ZnPd₅P in P4/mmm
functional: r2SCAN
vibrational contribution to the free energy at 50 K: 29 meV atom⁻¹
vibrational contribution to the free energy at 100 K: 25 meV atom⁻¹
vibrational contribution to the free energy at 200 K: 4 meV atom⁻¹
vibrational contribution to the free energy at 298 K: -27 meV atom⁻¹
vibrational contribution to the free energy at 600 K: -166 meV atom⁻¹
vibrational contribution to the free energy at 1000 K: -410 meV atom⁻¹

Sr₅BaTe₆ in C2/m
functional: r2SCAN+rVV10
vibrational contribution to the free energy at 50 K: 16 meV atom⁻¹
vibrational contribution to the free energy at 100 K: 9 meV atom⁻¹
vibrational contribution to the free energy at 200 K: -22 meV atom⁻¹
vibrational contribution to the free energy at 298 K: -64 meV atom⁻¹
vibrational contribution to the free energy at 600 K: -239 meV atom⁻¹
vibrational contribution to the free energy at 1000 K: -530 meV atom⁻¹

CaRuF6 in P312
functional: r2SCAN
vibrational contribution to the free energy at 50 K: 51 meV atom⁻¹
vibrational contribution to the free energy at 100 K: 48 meV atom⁻¹
vibrational contribution to the free energy at 200 K: 34 meV atom⁻¹
vibrational contribution to the free energy at 298 K: 12 meV atom⁻¹
vibrational contribution to the free energy at 600 K: -96 meV atom⁻¹
vibrational contribution to the free energy at 1000 K: -297 meV atom⁻¹

MgHgSn2As4 in I-4
functional: r2SCAN+rVV10
vibrational contribution to the free energy at 50 K: 27 meV atom⁻¹
vibrational contribution to the free energy at 100 K: 21 meV atom⁻¹
vibrational contribution to the free energy at 200 K: -3 meV atom⁻¹
vibrational contribution to the free energy at 298 K: -38 meV atom⁻¹
vibrational contribution to the free energy at 600 K: -188 meV atom⁻¹
vibrational contribution to the free energy at 1000 K: -446 meV atom⁻¹

La3AgSiS7 in P63
functional: r2SCAN
vibrational contribution to the free energy at 50 K: 38 meV atom⁻¹
vibrational contribution to the free energy at 100 K: 34 meV atom⁻¹
vibrational contribution to the free energy at 200 K: 17 meV atom⁻¹
vibrational contribution to the free energy at 298 K: -11 meV atom⁻¹
vibrational contribution to the free energy at 600 K: -136 meV atom⁻¹
vibrational contribution to the free energy at 1000 K: -361 meV atom⁻¹

SrCs₄I₆ in R3̄c
functional: r2SCAN+rVV10
vibrational contribution to the free energy at 50 K: 8 meV atom⁻¹
vibrational contribution to the free energy at 100 K: -6 meV atom⁻¹
vibrational contribution to the free energy at 200 K: -48 meV atom⁻¹
vibrational contribution to the free energy at 298 K: -103 meV atom⁻¹
vibrational contribution to the free energy at 600 K: -317 meV atom⁻¹
vibrational contribution to the free energy at 1000 K: -660 meV atom⁻¹

Ca5Al2Si2N8 in Pbcn
functional: r2SCAN
vibrational contribution to the free energy at 50 K: 78 meV atom⁻¹
vibrational contribution to the free energy at 100 K: 77 meV atom⁻¹
vibrational contribution to the free energy at 200 K: 71 meV atom⁻¹
vibrational contribution to the free energy at 298 K: 57 meV atom⁻¹
vibrational contribution to the free energy at 600 K: -17 meV atom⁻¹
vibrational contribution to the free energy at 1000 K: -170 meV atom⁻¹

Co₃Sc₂Si in P6₃/mmc
functional: r2SCAN
vibrational contribution to the free energy at 50 K: 39 meV atom⁻¹
vibrational contribution to the free energy at 100 K: 37 meV atom⁻¹
vibrational contribution to the free energy at 200 K: 24 meV atom⁻¹
vibrational contribution to the free energy at 298 K: 1 meV atom⁻¹
vibrational contribution to the free energy at 600 K: -112 meV atom⁻¹
vibrational contribution to the free energy at 1000 K: -320 meV atom⁻¹

Ga₃Ti₅ in P6₃/mcm
functional: r2SCAN
vibrational contribution to the free energy at 50 K: 36 meV atom⁻¹
vibrational contribution to the free energy at 100 K: 34 meV atom⁻¹
vibrational contribution to the free energy at 200 K: 19 meV atom⁻¹
vibrational contribution to the free energy at 298 K: -6 meV atom⁻¹
vibrational contribution to the free energy at 600 K: -126 meV atom⁻¹
vibrational contribution to the free energy at 1000 K: -343 meV atom⁻¹

NaRb₇Si₈ in Pa3̄
functional: r2SCAN
vibrational contribution to the free energy at 50 K: 27 meV atom⁻¹
vibrational contribution to the free energy at 100 K: 20 meV atom⁻¹
vibrational contribution to the free energy at 200 K: -7 meV atom⁻¹
vibrational contribution to the free energy at 298 K: -45 meV atom⁻¹
vibrational contribution to the free energy at 600 K: -203 meV atom⁻¹
vibrational contribution to the free energy at 1000 K: -473 meV atom⁻¹

AlInSb₂ in P4̄m2
functional: r2SCAN+rVV10
vibrational contribution to the free energy at 50 K: 28 meV atom⁻¹
vibrational contribution to the free energy at 100 K: 22 meV atom⁻¹
vibrational contribution to the free energy at 200 K: -1 meV atom⁻¹
vibrational contribution to the free energy at 298 K: -35 meV atom⁻¹
vibrational contribution to the free energy at 600 K: -183 meV atom⁻¹
vibrational contribution to the free energy at 1000 K: -438 meV atom⁻¹

Ti3Sn7O20 in Cmmm
functional: r2SCAN
vibrational contribution to the free energy at 50 K: 71 meV atom⁻¹
vibrational contribution to the free energy at 100 K: 70 meV atom⁻¹
vibrational contribution to the free energy at 200 K: 63 meV atom⁻¹
vibrational contribution to the free energy at 298 K: 49 meV atom⁻¹
vibrational contribution to the free energy at 600 K: -30 meV atom⁻¹
vibrational contribution to the free energy at 1000 K: -189 meV atom⁻¹

NaErPO₄F in C2/m
functional: r2SCAN
vibrational contribution to the free energy at 50 K: 76 meV atom⁻¹
vibrational contribution to the free energy at 100 K: 74 meV atom⁻¹
vibrational contribution to the free energy at 200 K: 64 meV atom⁻¹
vibrational contribution to the free energy at 298 K: 46 meV atom⁻¹
vibrational contribution to the free energy at 600 K: -41 meV atom⁻¹
vibrational contribution to the free energy at 1000 K: -211 meV atom⁻¹

beta-Ca₃N₂
functional: r2SCAN
vibrational contribution to the free energy at 50 K: 50 meV atom⁻¹
vibrational contribution to the free energy at 100 K: 48 meV atom⁻¹
vibrational contribution to the free energy at 200 K: 38 meV atom⁻¹
vibrational contribution to the free energy at 298 K: 19 meV atom⁻¹
vibrational contribution to the free energy at 600 K: -80 meV atom⁻¹
vibrational contribution to the free energy at 1000 K: -269 meV atom⁻¹

Zn₄Se₃S in R3m
functional: r2SCAN
vibrational contribution to the free energy at 50 K: 31 meV atom⁻¹
vibrational contribution to the free energy at 100 K: 26 meV atom⁻¹
vibrational contribution to the free energy at 200 K: 7 meV atom⁻¹
vibrational contribution to the free energy at 298 K: -24 meV atom⁻¹
vibrational contribution to the free energy at 600 K: -161 meV atom⁻¹
vibrational contribution to the free energy at 1000 K: -401 meV atom⁻¹

mitrofanovite Pt₃Te₄
functional: r2SCAN+rVV10
vibrational contribution to the free energy at 50 K: 23 meV atom⁻¹
vibrational contribution to the free energy at 100 K: 17 meV atom⁻¹
vibrational contribution to the free energy at 200 K: -7 meV atom⁻¹
vibrational contribution to the free energy at 298 K: -43 meV atom⁻¹
vibrational contribution to the free energy at 600 K: -198 meV atom⁻¹
vibrational contribution to the free energy at 1000 K: -462 meV atom⁻¹

RbCrS₂O₈ in P3̄
functional: r2SCAN+U
vibrational contribution to the free energy at 50 K: 92 meV atom⁻¹
vibrational contribution to the free energy at 100 K: 90 meV atom⁻¹
vibrational contribution to the free energy at 200 K: 80 meV atom⁻¹
vibrational contribution to the free energy at 298 K: 64 meV atom⁻¹
vibrational contribution to the free energy at 600 K: -15 meV atom⁻¹
vibrational contribution to the free energy at 1000 K: -172 meV atom⁻¹

Zn2AlCr3S8 in R-3m
functional: r2SCAN
vibrational contribution to the free energy at 50 K: 47 meV atom⁻¹
vibrational contribution to the free energy at 100 K: 45 meV atom⁻¹
vibrational contribution to the free energy at 200 K: 34 meV atom⁻¹
vibrational contribution to the free energy at 298 K: 14 meV atom⁻¹
vibrational contribution to the free energy at 600 K: -88 meV atom⁻¹
vibrational contribution to the free energy at 1000 K: -282 meV atom⁻¹

LiUO₂(PO₄)·4H₂O in P4/n
functional: r2SCAN+rVV10
vibrational contribution to the free energy at 50 K: 169 meV atom⁻¹
vibrational contribution to the free energy at 100 K: 167 meV atom⁻¹
vibrational contribution to the free energy at 200 K: 160 meV atom⁻¹
vibrational contribution to the free energy at 298 K: 147 meV atom⁻¹
vibrational contribution to the free energy at 600 K: 81 meV atom⁻¹
vibrational contribution to the free energy at 1000 K: -50 meV atom⁻¹

α-Be₃N₂
functional: r2SCAN
vibrational contribution to the free energy at 50 K: 118 meV atom⁻¹
vibrational contribution to the free energy at 100 K: 118 meV atom⁻¹
vibrational contribution to the free energy at 200 K: 117 meV atom⁻¹
vibrational contribution to the free energy at 298 K: 112 meV atom⁻¹
vibrational contribution to the free energy at 600 K: 73 meV atom⁻¹
vibrational contribution to the free energy at 1000 K: -27 meV atom⁻¹

Li2ZnGeSe4 in Pc
functional: r2SCAN
vibrational contribution to the free energy at 50 K: 35 meV atom⁻¹
vibrational contribution to the free energy at 100 K: 31 meV atom⁻¹
vibrational contribution to the free energy at 200 K: 11 meV atom⁻¹
vibrational contribution to the free energy at 298 K: -18 meV atom⁻¹
vibrational contribution to the free energy at 600 K: -150 meV atom⁻¹
vibrational contribution to the free energy at 1000 K: -384 meV atom⁻¹

Na₂SO₃ in P3̄
functional: r2SCAN
vibrational contribution to the free energy at 50 K: 67 meV atom⁻¹
vibrational contribution to the free energy at 100 K: 64 meV atom⁻¹
vibrational contribution to the free energy at 200 K: 52 meV atom⁻¹
vibrational contribution to the free energy at 298 K: 31 meV atom⁻¹
vibrational contribution to the free energy at 600 K: -68 meV atom⁻¹
vibrational contribution to the free energy at 1000 K: -254 meV atom⁻¹

hexagonal Mn3Ge in P63/mmc
functional: r2SCAN
vibrational contribution to the free energy at 50 K: 32 meV atom⁻¹
vibrational contribution to the free energy at 100 K: 29 meV atom⁻¹
vibrational contribution to the free energy at 200 K: 13 meV atom⁻¹
vibrational contribution to the free energy at 298 K: -15 meV atom⁻¹
vibrational contribution to the free energy at 600 K: -142 meV atom⁻¹
vibrational contribution to the free energy at 1000 K: -370 meV atom⁻¹

V₂Ga₂O₇ in C2/c
functional: r2SCAN+U
vibrational contribution to the free energy at 50 K: 72 meV atom⁻¹
vibrational contribution to the free energy at 100 K: 70 meV atom⁻¹
vibrational contribution to the free energy at 200 K: 62 meV atom⁻¹
vibrational contribution to the free energy at 298 K: 46 meV atom⁻¹
vibrational contribution to the free energy at 600 K: -36 meV atom⁻¹
vibrational contribution to the free energy at 1000 K: -201 meV atom⁻¹

Fe₂F₅·2H₂O in C2/c
functional: r2SCAN+U
vibrational contribution to the free energy at 50 K: 134 meV atom⁻¹
vibrational contribution to the free energy at 100 K: 132 meV atom⁻¹
vibrational contribution to the free energy at 200 K: 123 meV atom⁻¹
vibrational contribution to the free energy at 298 K: 106 meV atom⁻¹
vibrational contribution to the free energy at 600 K: 24 meV atom⁻¹
vibrational contribution to the free energy at 1000 K: -134 meV atom⁻¹

CrSrP₂O₇ in P2₁/c
functional: r2SCAN+U
vibrational contribution to the free energy at 50 K: 89 meV atom⁻¹
vibrational contribution to the free energy at 100 K: 87 meV atom⁻¹
vibrational contribution to the free energy at 200 K: 79 meV atom⁻¹
vibrational contribution to the free energy at 298 K: 64 meV atom⁻¹
vibrational contribution to the free energy at 600 K: -14 meV atom⁻¹
vibrational contribution to the free energy at 1000 K: -168 meV atom⁻¹

C₈H₁₀Br₂MnN₄O₂ in C2/c
functional: r2SCAN+rVV10
vibrational contribution to the free energy at 50 K: 189 meV atom⁻¹
vibrational contribution to the free energy at 100 K: 187 meV atom⁻¹
vibrational contribution to the free energy at 200 K: 179 meV atom⁻¹
vibrational contribution to the free energy at 298 K: 167 meV atom⁻¹
vibrational contribution to the free energy at 600 K: 106 meV atom⁻¹
vibrational contribution to the free energy at 1000 K: -14 meV atom⁻¹

CdMgTe₂ in P4̄m2
functional: r2SCAN+rVV10
vibrational contribution to the free energy at 50 K: 23 meV atom⁻¹
vibrational contribution to the free energy at 100 K: 15 meV atom⁻¹
vibrational contribution to the free energy at 200 K: -12 meV atom⁻¹
vibrational contribution to the free energy at 298 K: -51 meV atom⁻¹
vibrational contribution to the free energy at 600 K: -214 meV atom⁻¹
vibrational contribution to the free energy at 1000 K: -490 meV atom⁻¹

FeTh2Se5 in C2/c
functional: r2SCAN
vibrational contribution to the free energy at 50 K: 22 meV atom⁻¹
vibrational contribution to the free energy at 100 K: 16 meV atom⁻¹
vibrational contribution to the free energy at 200 K: -9 meV atom⁻¹
vibrational contribution to the free energy at 298 K: -45 meV atom⁻¹
vibrational contribution to the free energy at 600 K: -202 meV atom⁻¹
vibrational contribution to the free energy at 1000 K: -469 meV atom⁻¹

olivine-type SnCa₂S₄
functional: r2SCAN+rVV10
vibrational contribution to the free energy at 50 K: 37 meV atom⁻¹
vibrational contribution to the free energy at 100 K: 33 meV atom⁻¹
vibrational contribution to the free energy at 200 K: 17 meV atom⁻¹
vibrational contribution to the free energy at 298 K: -10 meV atom⁻¹
vibrational contribution to the free energy at 600 K: -135 meV atom⁻¹
vibrational contribution to the free energy at 1000 K: -359 meV atom⁻¹

V₂Ba₃S₇ in P6₃
functional: r2SCAN+rVV10
vibrational contribution to the free energy at 50 K: 35 meV atom⁻¹
vibrational contribution to the free energy at 100 K: 31 meV atom⁻¹
vibrational contribution to the free energy at 200 K: 11 meV atom⁻¹
vibrational contribution to the free energy at 298 K: -18 meV atom⁻¹
vibrational contribution to the free energy at 600 K: -151 meV atom⁻¹
vibrational contribution to the free energy at 1000 K: -386 meV atom⁻¹

Cu2CdIn2Se5 in Cm
functional: r2SCAN+rVV10
vibrational contribution to the free energy at 50 K: 24 meV atom⁻¹
vibrational contribution to the free energy at 100 K: 17 meV atom⁻¹
vibrational contribution to the free energy at 200 K: -8 meV atom⁻¹
vibrational contribution to the free energy at 298 K: -45 meV atom⁻¹
vibrational contribution to the free energy at 600 K: -201 meV atom⁻¹
vibrational contribution to the free energy at 1000 K: -468 meV atom⁻¹